DFT results

ZrWSi4 [F222] by PET-OMat-S (machine-learned potential) -> lowest optical phonon at the zone centre (negative if imaginary) 148.7 cm⁻¹
CoRhNiAl3 [P3m1] by SevenNet-0 (machine-learned potential) -> lowest optical phonon at the zone centre (negative if imaginary) 123.9 cm⁻¹
RuSb4 [P-1] by PET-OMAD-S (machine-learned potential) -> lowest optical phonon at the zone centre (negative if imaginary) 58.04 cm⁻¹
MgIn2HfO6 [P-3m1], +2.25% uniaxial strain along [11-20], other dimensions held by GGA-PBEsol -> lowest optical phonon at the zone centre (negative if imaginary) 68.92 cm⁻¹, mean electronic relative permittivity 4.924, long-wavelength refractive index (mean over directions) 2.219
PtPdSi2 [P2_1/m] by r²SCAN -> lowest optical phonon at the zone centre (negative if imaginary) 56.83 cm⁻¹
Si [C2/m], +1.6% biaxial strain in the (001) plane by GGA-PBEsol -> lowest optical phonon at the zone centre (negative if imaginary) 80.02 cm⁻¹
ordered Cd0.5Zn0.5Te [P3m1] by GGA-PBEsol -> lowest optical phonon at the zone centre (negative if imaginary) 32.53 cm⁻¹
2H-WTe2 [P63/mmc], +0.75% uniaxial strain along [1-100] by rVV10 -> lowest optical phonon at the zone centre (negative if imaginary) 20.78 cm⁻¹
Al6SbAs5 [P3m1] by DFT-LDA -> lowest optical phonon at the zone centre (negative if imaginary) 39.25 cm⁻¹
rutile GeO2 [P42/mnm], +1.5% biaxial strain in the (001) plane, other dimensions held by GGA-PBE -> lowest optical phonon at the zone centre (negative if imaginary) 160.2 cm⁻¹
BaCuTeF [P4/nmm] by DFT-LDA -> lowest optical phonon at the zone centre (negative if imaginary) -36.92 cm⁻¹
TaTi2C2N [P-3m1] by PET-OMAD-S (machine-learned potential) -> lowest optical phonon at the zone centre (negative if imaginary) 158.7 cm⁻¹
wurtzite InP by PET-MAD-S 1.6+D3(BJ) (machine-learned potential) -> lowest optical phonon at the zone centre (negative if imaginary) 52.57 cm⁻¹
GeSb2Se2Te2 [Imm2] by PET-OMat-S (machine-learned potential) -> lowest optical phonon at the zone centre (negative if imaginary) -76.54 cm⁻¹
Ge2SSe, sheet, +0.5% biaxial strain in its plane by GGA-PBEsol -> lowest optical phonon at the zone centre (negative if imaginary) 74.68 cm⁻¹
ordered Hf0.5Ti0.5O2 [P2_1/c], +1% uniaxial strain along [100] by GGA-PBEsol -> lowest optical phonon at the zone centre (negative if imaginary) -155.6 cm⁻¹
ordered Ga0.5Al0.5Sb [P-4m2], +3% uniaxial strain along [110] by GGA-PBE -> lowest optical phonon at the zone centre (negative if imaginary) 59.12 cm⁻¹
wurtzite SiGe [P63mc], +3.6% biaxial strain in the (0001) plane, other dimensions held by MACE-MPA-0 (machine-learned potential) -> lowest optical phonon at the zone centre (negative if imaginary) 89.58 cm⁻¹
galena (PbS) [Fm-3m], -0.75% uniaxial strain along [001] by GGA-PBE -> lowest optical phonon at the zone centre (negative if imaginary) 56.60 cm⁻¹
ordered Cd0.75Hg0.25Te [P3m1] by GGA-PBEsol -> lowest optical phonon at the zone centre (negative if imaginary) 18.92 cm⁻¹
Sn2GeMgO4, sheet by GGA-PBEsol -> lowest optical phonon at the zone centre (negative if imaginary) -76.74 cm⁻¹
wurtzite ZnO [P6_3mc], +2% uniaxial strain along [1-100], other dimensions held by DFT-LDA -> lowest optical phonon at the zone centre (negative if imaginary) 92.59 cm⁻¹
Cs2SnI6 double perovskite by r²SCAN -> lowest optical phonon at the zone centre (negative if imaginary) 11.79 cm⁻¹
CrAuZn2 [P4/mmm] by PET-OMat-S (machine-learned potential) (remark: not the ground state) -> lowest optical phonon at the zone centre (negative if imaginary) 96.69 cm⁻¹
KCaCO3F [P-6m2], -3.6% biaxial strain in the (0001) plane, other dimensions held by GGA-PBEsol -> lowest optical phonon at the zone centre (negative if imaginary) 126.0 cm⁻¹, mean electronic relative permittivity 2.530, long-wavelength refractive index (mean over directions) 1.591, birefringence (extraordinary less ordinary index) -0.134
LaAg2 [P6/mmm] by GGA-PBEsol -> lowest optical phonon at the zone centre (negative if imaginary) 76.07 cm⁻¹
Ta3AlC [Pm-3m] by revPBE -> lowest optical phonon at the zone centre (negative if imaginary) 127.9 cm⁻¹
ordered Sn0.5Ge0.5Te [Cm] by GGA-PBE -> lowest optical phonon at the zone centre (negative if imaginary) 60.98 cm⁻¹
KYS2 [R-3m], +3% biaxial strain in the (0001) plane, other dimensions held by GGA-PBE -> lowest optical phonon at the zone centre (negative if imaginary) 87.90 cm⁻¹, mean electronic relative permittivity 4.665, long-wavelength refractive index (mean over directions) 2.160, birefringence (extraordinary less ordinary index) -0.296
Y2PdInPb4 [P4/mmm] by GGA-PBE -> lowest optical phonon at the zone centre (negative if imaginary) 39.09 cm⁻¹
CsNa2CuS2 [P4mm] by GGA-PBEsol -> lowest optical phonon at the zone centre (negative if imaginary) -65.02 cm⁻¹
RuFeNiAl [F-43m] by MACE-MPA-0 (machine-learned potential) -> lowest optical phonon at the zone centre (negative if imaginary) 186.3 cm⁻¹